LaPt12B6 in R-3m, No. 166, in the LaCo12B6 lattice by PBEsol => density of states N(E) averaged over approximately E_F ± 0.4 eV 0.354 states/eV per atom
Mg2Pd5Ag3Au2 in Cm, No. 8, 5 GPa by optB88-vdW => density of states N(E) averaged over approximately E_F ± 0.4 eV 0.351 states/eV per atom
HfTi2PtSe8 in P2/m, No. 10, +1.2% [100]/[010] shear strain by rev-vdW-DF2 => density of states N(E) averaged over approximately E_F ± 0.4 eV 0.365 states/eV per atom, energy difference ΔE with respect to the unstrained lattice 0.368 meV/atom, shear component of the stress tensor 0.431 GPa
Zr6FeCd5 in Immm, No. 71, 2 GPa by PBEsol => density of states N(E) averaged over approximately E_F ± 0.4 eV 0.776 states/eV per atom
TiIr2 in Pnma, No. 62 by r2SCAN+D3(BJ)-ATM => density of states N(E) averaged over approximately E_F ± 0.4 eV 0.595 states/eV per atom, relative total energy (Cmmm phase taken as zero) 47.78 meV/atom
neptunium disilicide in C2/c, No. 15 by PBEsol => density of states N(E) averaged over approximately E_F ± 0.4 eV 1.822 states/eV per atom, maximum site-projected spin moment 3.306 μB
Sr3Ag2Zn2P4 in P-3m1, No. 164, +2.4% biaxial strain parallel to (10-10) by LAK => density of states N(E) averaged over approximately E_F ± 0.4 eV 0.047 states/eV per atom
Ti6RuTeSe in P-62c, No. 190 by HSE06 => density of states N(E) averaged over approximately E_F ± 0.4 eV 0.622 states/eV per atom
Ti3Bi2Sb in Cmcm, No. 63 by HSE06 => density of states N(E) averaged over approximately E_F ± 0.4 eV 0.505 states/eV per atom
Fe2Ni9Si in P4/mmm, No. 123 by PBEsol+SOC => density of states N(E) averaged over approximately E_F ± 0.4 eV 0.856 states/eV per atom, maximum site-projected spin moment 2.832 μB, maximum on-site orbital magnetic moment (absolute value) 0.053 μB
MoGa2 in P6222 by mBEEF => density of states N(E) averaged over approximately E_F ± 0.4 eV 0.400 states/eV per atom
Ga2BNAs2 in P3m1 by vdW-DF2 => density of states N(E) averaged over approximately E_F ± 0.4 eV 0.126 states/eV per atom
ordered Be2Hf0.25Ti0.75 in Fmmm, No. 69 by PBEsol => density of states N(E) averaged over approximately E_F ± 0.4 eV 0.622 states/eV per atom
V2CrRh5 in Amm2, No. 38, Amm2 atomic arrangement with 100% mixed pairs by OFR2 (remark: not the ground state) => density of states N(E) averaged over approximately E_F ± 0.4 eV 0.846 states/eV per atom, spin polarisation of the electronic states near the Fermi level -5.92 %, maximum site-projected spin moment 2.366 μB
CaMnRuSi2 in I-4m2, No. 119, collinear up-up-down state by BEEF-vdW => density of states N(E) averaged over approximately E_F ± 0.4 eV 0.629 states/eV per atom, spin polarisation of the electronic states near the Fermi level -4.02 %, maximum site-projected spin moment 2.393 μB, energy difference ΔE with respect to the FM-initialised solution 132.0 meV per Mn atom
AgFeSnSe4 in Imma, +1% biaxial strain in the (001) plane by r2SCAN => density of states N(E) averaged over approximately E_F ± 0.4 eV 0.271 states/eV per atom, spin polarisation of the electronic states near the Fermi level -35.68 %, maximum site-projected spin moment 1.201 μB
Co6LiZnGa4 in I4/mmm, +0.5% biaxial strain in the (100) plane by r2SCAN+SOC => density of states N(E) averaged over approximately E_F ± 0.4 eV 0.659 states/eV per atom
Hf4Se7Te in P3m1, -4.5% biaxial strain in the (0001) plane by r2SCAN+D3(BJ) => density of states N(E) averaged over approximately E_F ± 0.4 eV 0.153 states/eV per atom, energy difference ΔE with respect to the unstrained lattice 48.03 meV/atom, average in-plane stress (tensile positive) -6.946 GPa
Ti3Pd4Si4 in Immm, No. 71 by OFR2 => density of states N(E) averaged over approximately E_F ± 0.4 eV 0.563 states/eV per atom
NiAlCl6 in C2/m, No. 12 by optPBE-vdW => density of states N(E) averaged over approximately E_F ± 0.4 eV 0.327 states/eV per atom, spin polarisation of the electronic states near the Fermi level 79.34 %, maximum site-projected spin moment 0.671 μB
TiWAl10 in P312, No. 149, +1% biaxial strain parallel to (0001) by HSE06 => density of states N(E) averaged over approximately E_F ± 0.4 eV 0.280 states/eV per atom, spin polarisation of the electronic states near the Fermi level -36.37 %
Fe2Ir3 in C2/m, No. 12, spiral magnetic structure, 120° turn angle by r2SCAN => density of states N(E) averaged over approximately E_F ± 0.4 eV 0.884 states/eV per atom, maximum site-projected spin moment 3.059 μB
ScAl4B3N8 in P3m1, No. 156 by r2SCAN+D3(BJ) => density of states N(E) averaged over approximately E_F ± 0.4 eV 0.241 states/eV per atom
Zr2Cr2AlC3 in P63/mmc, on the lattice of Ti2Cr2AlC3 by r2SCAN => density of states N(E) averaged over approximately E_F ± 0.4 eV 0.498 states/eV per atom
In2Al4N3Sb3 in P3m1, No. 156 by rSCAN => density of states N(E) averaged over approximately E_F ± 0.4 eV 0.327 states/eV per atom
CuSn2Sb3 in Cm, +1% biaxial strain in the (001) plane by vdW-DF => density of states N(E) averaged over approximately E_F ± 0.4 eV 0.224 states/eV per atom
Zr3W3C5 in Cm, No. 8, +1% biaxial strain parallel to (001) by PBEsol => density of states N(E) averaged over approximately E_F ± 0.4 eV 0.372 states/eV per atom, energy difference ΔE with respect to the unstrained lattice 3.174 meV/atom, average in-plane stress (tensile positive) 4.503 GPa
Ta2Mo9 in C2/m, No. 12 by vdW-DF3-opt2 => density of states N(E) averaged over approximately E_F ± 0.4 eV 0.538 states/eV per atom
VSn3S7Se in P3m1, No. 156, -3% biaxial (0001) strain at constant perpendicular cell length by rVV10 => density of states N(E) averaged over approximately E_F ± 0.4 eV 0.285 states/eV per atom, spin polarisation of the electronic states near the Fermi level 67.46 %, maximum site-projected spin moment 1.100 μB, energy difference ΔE with respect to the unstrained lattice 18.59 meV/atom, average in-plane stress (tensile positive) -4.778 GPa
CaCo3CuB in P6/mmm, No. 191, -1.5% biaxial strain parallel to (0001) by PBEsol => density of states N(E) averaged over approximately E_F ± 0.4 eV 1.097 states/eV per atom, spin polarisation of the electronic states near the Fermi level -58.76 %, maximum site-projected spin moment 0.845 μB, energy difference ΔE with respect to the unstrained lattice 3.486 meV/atom, average in-plane stress (tensile positive) -3.223 GPa
Y6Al3O2 in I4/mmm, No. 139, in the Y6In3O2 lattice by r2SCAN => density of states N(E) averaged over approximately E_F ± 0.4 eV 0.526 states/eV per atom, Hill-averaged shear modulus G_H 31.97 GPa, isotropic Young's modulus in the Voigt–Reuss–Hill (VRH) scheme 80.64 GPa, elastic tensor component C11 99.77 GPa, elastic tensor component C12 49.21 GPa, elastic tensor component C13 32.76 GPa
W3ZrS7Te in P3m1, at 4 GPa by LDA (remark: doubtful: the average over energy may be far from the value at the Fermi level itself, and can even change the other way) => density of states N(E) averaged over approximately E_F ± 0.4 eV 0.158 states/eV per atom